At the HISS level, interstitial oxygen near the interface between amorphous HfO2 and the underlying amorphous InGaZnO4 (layer: amorphous HfO2, distance from interface 1: 3.9 Å, bonded atoms: 3 Hf + 1 O (charge +2), 3 Hf (charge -2)) (remark: one site in one model; a metastable level in HSE06; includes a wider rearrangement of the stack; the defect moves or rebonds away from this site; not converged with the cell's size; its depth differs with its charge; the same calculation in HSE06 missed its lab check) shows a (0/-2) charge transition level above the VBM of amorphous InGaZnO4 of 2.15 eV and a (-1/-2) charge transition level above the VBM of amorphous InGaZnO4 of 1.12 eV.

According to PBEsol, Hf0.5Zr0.5O2 in the tetragonal P42/nmc structure with Ba replacing 6.25% of the cations, charge-balanced by vacancies on 3.12% of the O sites (film constrained in plane to the (111) net of the polar phase, biaxially strained by -2%, own lowest-energy orientation, alloy modeled by one Hf15Zr15Ba2O62 SQS) (remark: not checked against measurements; the tetragonal cell is distorted, and is tetragonal only on average) has an ε_∞ (mean) of 5.23.

At the a collision-limit estimate on PBE0-D3(BJ) with Lindemann falloff level, the gas-phase reaction SiH3CH2CHCH2 → CH2CHCH2 + SiH3 (remark: not checked against measurements) shows a log10(k_max / s⁻¹) at 300 °C in 100 Pa N2, with k_max an upper bound on the rate constant of -7.9.

According to RPBE//rev-vdW-DF2, N adatom overlayer on Si-terminated WSi2(112) (tetragonal phase) (in-plane cell area 1.24 nm²) (remark: not checked against measurements; the surface itself rearranges) has a mean formation energy per adsorbate at 4.8 per nm², against N2(g) of -0.49 eV, a mean formation energy per adsorbate at 7.2 per nm², against N2(g) of -0.42 eV and a mean formation energy per adsorbate at 9.6 per nm², against N2(g) of -0.32 eV.

At the rev-vdW-DF2 level, the band of the Si-O stretch of O bonded to Hf and Si (mixed with the Hf-O stretch of O bonded to Hf and Si; one mode per cell) at the reacting site before the step Hf-O-H* + HfCl4 → Hf-O-HfCl3* + HCl (earlier: HfCl4 binds at O-H and loses Cl as HCl, then H2O replaces the grafted group's Cl with OH, releasing HCl (three times)) on hydroxylated α-cristobalite SiO2(101) (single silanols, 4.9 OH/nm²) (in-plane cell area of 1.6 nm²) shows a mean length of the bonds involved in the stretch of 1.621 Å.

At the HSE06 on r²SCAN geometries level, an O atom (neighbours Zn at 1.89 Å (which has 4 O), Zn at 1.90 Å (4 O), In at 2.06 Å (5 O); 2.43 Å from the defect) at interstitial H (charge 0; as H on metal; nearest metals Zn at 1.8 Å, In at 2.1 Å, In at 2.7 Å, Ga at 3.2 Å and In at 3.5 Å) in amorphous InGaZnO4 generated with a cooling rate of 270 K/ps (remark: a learned potential made the glass; the structure isn't a minimum in HSE06; this form is never the stable one in HSE06) shows an oxygen-17 isotropic hyperfine coupling (HFC) of -26.8 MHz, a ¹⁷O hyperfine tensor eigenvalue closest to zero of -2.8 MHz, a ¹⁷O hyperfine coupling A_yy (intermediate-magnitude principal value) of -3.0 MHz and a ¹⁷O HFC tensor principal value of greatest magnitude of -74.5 MHz.

According to transition-state theory on ωB97M-V//PBE0-D3(BJ), the gas-phase reaction Si(nPr)Cl3 + H2O → Si(nPr)Cl2(OH) + HCl (remark: not checked against measurements; the barrier from the reactants' complex may be much higher) has a log10 of the pseudo-first-order rate constant in s⁻¹ at 100 Pa of co-reactant and 200 °C of -6.4, a log10 of the pseudo-first-order rate constant in s⁻¹ at 100 Pa of co-reactant and 300 °C of -4.9 and a log10 of the pseudo-first-order rate constant in s⁻¹ at 100 Pa of co-reactant and 400 °C of -3.9.

According to rev-vdW-DF2//r²SCAN+rVV10, the reaction SiHCl3(g) → SiHCl2* + Cl* (dissociative adsorption) at the two atoms of one dimer (bare Si and bare Si) on otherwise Cl-covered Si(001)-2×1 (2.36 nm² cell) (remark: not checked against measurements) has a ΔE_ads before reaction (negative if bound) of -0.60 eV and a product energy referenced to the separated reactants of -1.97 eV.

According to ωB97M-V//ωB97X-D3(BJ), the gas-phase dissociation InH(NEt2)⁺ → InH + NEt2⁺ (rearranged) (remark: not checked against measurements) has a reaction energy for dissociation at 0 K of 0.15 eV.

At the B2GP-PLYP-D3(BJ)//ωB97X-D3(BJ) level, the gas-phase dissociative ionization e⁻ + MoCp2Cl2 → MoCpCl2⁺ + Cp + 2 e⁻ (remark: not checked against measurements) shows a 0 K thermochemical threshold energy of 10.24 eV.

At the r²SCAN+rVV10 level, Sc-substituted polar orthorhombic Hf0.5Zr0.5O2 with Sc on 6.25% of cation sites and 1.56% of the O sites vacant to compensate it (ε = -3% (biaxial), (001) film, Hf15Zr15Sc2O63 SQS supercell, uniform P reversal, oxygen moving across the cation planes via a Pbcm structure) (remark: not checked against measurements) shows a ferroelectric switching barrier of 108.0 meV per formula unit, a relative energy of the reversed state (initial state = 0, dopants not redistributed) of 2.5 meV per formula unit and a P_s = ΔP/2 along the c axis of 65.4 μC/cm2.

At the r2SCAN level, interstitial Li in monoclinic HfO2 (P21/c) (charge +1) shows a 2nd shortest Li-Hf interatomic distance around Li of 2.58 Å and a Li–Hf stretching force constant for the 2nd nearest Hf atom of 4.4 eV/Å².

At the RPBE level, a single molybdenum atom on the ruthenium (0001) surface covered by a full monolayer of hydrogen at fcc hollow sites (remark: the same calculation in r2SCAN+rVV10 missed its lab check on metal adatoms; the adatom is metastable, as it's lower once it enters or rearranges the surface) shows an atomic adsorption energy with respect to the isolated atom (negative means binding) of -2.555 eV.

According to PBE0-D3(BJ), the gas-phase reaction BiH2I → BiH2 + I (remark: not checked against measurements) has a DH_298 (bond dissociation enthalpy) of 199.8 kJ mol⁻¹ and a molar reaction entropy Δ_rS_m at 298 K and 1 bar of 116 J/(mol K).

At the r2SCAN level, cleavage fracture on (110) planes in titanium trialuminide (I4/mmm) (D022 structure, cut between atomic planes 1.35 Å apart, with Al outermost on one side and Ti and Al on the other) (remark: not checked against measurements; may depend on the slab's thickness; r2SCAN probably overstates the clean faces' magnetism) shows a work of cleavage into two relaxed (1×1) surfaces of 3.40 J m-2.

According to TASK, Co3ZrB2 (P6/mmm) (remark: not checked against measurements; the lattice has imaginary phonons at 295 K in one or more functionals) has a total Fermi surface area, summed over both spins of 26.9 Å⁻², a mean Fermi velocity v_F of 5.03 ×10⁵ m/s and a N(E_F) of 0.451 states/(eV atom).

According to RPBE ΔSCF on r²SCAN+rVV10 geometries, a C atom (bonded to H and 2 O) of intact adsorbed HCOOH on Mo(110), with half a layer of O in threefold hollows (2×1) (coverage 0.89 per nm²) (remark: at best metastable, as a reacted form is lower) has a binding energy of the C 1s photoemission line (zero at the Fermi level, calibrated using one measured line) of 287.24 eV.

At the r²SCAN on r²SCAN+rVV10 geometries level, reacted Co(CO)3(NO) (split into C2CoNO3 (on Al and Ru) and CO (on Ru)) on bare RuAl(110) (coverage 1.00 per nm²) (remark: other products may be lower) shows an adsorbate-modified work function of 5.57 eV.

According to LAK on r²SCAN geometries, a Zn atom (bonded to 4 O; 3.06 Å from the defect) at an O vacancy (charge 0; the missing O was bonded to 2 In and 2 Zn; nearest metals In at 2.0 Å, In at 2.2 Å, Zn at 2.6 Å, Zn at 3.1 Å and In at 3.7 Å) in amorphous multicomponent oxide with In, Ga and Zn cations in a mole ratio of 2:1:2 (remark: such values missed their lab check; a learned potential made the glass; it may ionize in a larger cell) has a ⁶⁷Zn quadrupole coupling constant (C_Q) of 26.3 MHz.

At the r2SCAN level, Ru-for-Al substitution at the (211) twin boundary in θ-CuAl2 (substituted for the most compressed Al atom, one solute atom per 0.74 nm² of grain boundary) (remark: not checked against measurements) shows a segregation energy relative to a substitutional site in bulk CuAl2 (negative = favorable segregation) of -0.85 eV.

According to rev-vdW-DF2, the reaction IrO(chd)* → Ir(chd)* + O* on Ir(111) (chd: 1,3-cyclohexadiene) (remark: this method missed its lab check) has an activation energy from the adsorbed reactant of 0.37 eV.

According to PBEsol with a finer k-mesh on r²SCAN+rVV10 geometries, a polar Pca2_1 Hf0.5Zr0.5O2(001) slab between the (110) faces of two tungsten electrodes shorted together (t_FE = 10 cation layers, cation-ordered, W (bcc) strained to the FE, abrupt interfaces, single domain, P referenced to Fm-3m fluorite) (remark: the same calculation in r2SCAN+rVV10 missed its lab check; includes any change in the interface's bonding) has a change in electron Schottky barrier height on polarization reversal (P away from minus toward the electrode) of -0.32 eV.

At the r²SCAN+rVV10 level, an m-Hf0.5Zr0.5O2 (001) slab in vacuum (P21/c, 6 cation layers) (clean slab, biaxial strain ε = +3%, Hf planes alternating with Zr planes) (remark: not checked against measurements) shows a mean QTAIM charge of the cations in cation plane 1 from the surface (top and bottom averaged) of 2.60 e, a mean QTAIM charge of the cations in cation plane 2 from the surface (top and bottom averaged) of 2.66 e and a mean QTAIM charge of the cations in cation plane 3 from the surface (top and bottom averaged) of 2.66 e.

At the HSE06 level, interstitial O in amorphous In2O3 (at a site where it rests at charge 0 as a peroxide ion, with O bonded to In at 2.15 Å, In at 2.40 Å, and O bonded to In at 2.20 Å, In at 2.23 Å, In at 2.26 Å) (remark: a learned potential made the glass; not checked against measurements, and a related check on crystals missed; a single hole may be bound too weakly; one site in one model) shows an effective U parameter (correlation energy) of -1.04 eV.

According to r2SCAN, interstitial H in zinc-blende ZnS (F-43m) (in its lowest form at each charge) (remark: not checked against measurements) has a lowest principal value of the defect elastic dipole, q = -1, Fermi energy at the valence-band maximum (expansion positive) of 0.2 eV, a median eigenvalue of P_ij for q = -1 and E_F = E_v (positive = lattice expansion) of 1.9 eV and a largest eigenvalue of the defect force-dipole tensor at charge -1, with the Fermi level at the valence band edge (positive when the defect expands the lattice) of 3.0 eV.

According to CCSD(T)//ωB97X-D3(BJ), the gas-phase dissociative electron attachment e⁻ + AlH(SH) → Al(SH)⁻ + H (remark: not checked against measurements) has a 0 K thermochemical threshold energy of 1.44 eV.

According to LDA, SrTiO3 crystallized in a perovskite lattice ((001) layer strained to match the LaNiO3 lattice in plane, I4cm symmetry, referred to pseudocubic axes a ≤ b) (remark: not checked against measurements; omits the quantum motion that keeps real SrTiO3 non-polar) has an average polar displacement of Ti along a of 0.000 Å, a mean Ti polar displacement along the b axis of 0.000 Å and a mean Ti polar displacement along the c axis of 0.097 Å.

At the ωB97M-V/C-PCM//B3LYP-D4 level, the Ti(OH)3-NHTi(OH)3 + NH3 reaction in water (Ti–N cleavage, cluster model of an oxidized Ti nitride surface) (plus 3 explicit H2O, etchant conc. 1 M, route beginning with attachment of the incoming group to the metal) (remark: this method missed its lab check; the metal has fewer neighbors than in many solids, so may react far more easily than its film; the metal may hold too few waters; ωB97M-V's barriers on metals are below measured ones; forms with a further bridge, which can be much lower, were left out) shows a Gibbs energy of activation at 25 °C taken as the largest increase from the reactants or any preceding minimum of 44.7 kJ mol⁻¹ and a log10 k (Eyring, per bond, k in s⁻¹, 25 °C, 1 M etchant) of 5.0.

At the BEEF-vdW on rescaled rev-vdW-DF2 geometries level, substitutional Al at the Co site 0.9 Å below the Co/Si-terminated CoSi(100) surface (Al displaced from the lattice site after relaxation) (remark: the same calculation in rev-vdW-DF2 missed its lab check on pure metals; the clean slab may be magnetic) shows an Al_Co defect formation energy (μ_Al from solid Al, μ_Co from ferromagnetic bulk Co) of 0.84 eV.

According to DD-PBE0 on HSE06 geometries, a substitutional ruthenium impurity at the zinc site (Ru_Zn) in zinc oxide (charge +1, spin 5/2, about C3v symmetry, nucleus: Ru with 4 O at 2.04 to 2.05 Å, part of the defect and with the most spin) has an atomic spin population (Voronoi partitioning) of 3.770 electrons.

According to r2SCAN, an O atom (bonded to 3 In; 3.60 Å from the defect) at an O vacancy (charge +2; the missing O was bonded to 3 In and 1 Zn; nearest metals In at 2.3 Å, In at 2.4 Å, In at 2.4 Å, Zn at 2.7 Å and Ga at 3.6 Å) in amorphous multicomponent oxide with In, Ga and Zn cations in a mole ratio of 4:1:1 (remark: such values missed their lab check; a learned potential made the glass; includes a lasting rearrangement of the glass) has a ¹⁷O C_Q of 5.31 MHz and an asymmetry parameter η of the electric field gradient tensor of 0.74.

At the PBE0-D3(BJ) level, the gas-phase reaction Ta(NEt)(OMe)3 → Ta(NEt)(OMe)2 + OMe shows a d(Ta-O) to the leaving ligand in the reactant of 1.895 Å, a total WMBO to the leaving ligand of 0.92, a relaxed force constant of the breaking bond of 399 N/m, a Bader charge of the leaving ligand in the reactant of -0.62 e and a D_e to unrelaxed fragments of 491 kJ mol⁻¹.